DFT-HSE06 gives Ti2VC3 (P-3m1) an incompressibility of 300 GPa.
DFT-PBEsol gives Pd5Ni (P4/mmm) an incompressibility of 204 GPa.
PET-OMat-S (machine-learned potential) predicts that Y2IrNi3 (R-3m) has an incompressibility of 133 GPa.
DFT-HSE06 gives Si3GeSn2 (P3m1) an incompressibility of 69 GPa.
DFT-PBEsol gives TaNb3V4Al4 (Pmm2) an incompressibility of 173 GPa.
PET-OMat-S (machine-learned potential) predicts that Mn2GaC MAX phase has an incompressibility of 156 GPa.
DFT-PBEsol gives MgTa3C (Pm-3m) an incompressibility of 198 GPa.
HISS gives BiFeB2O6 (R-3) (remark: not the ground state) an incompressibility of 173 GPa.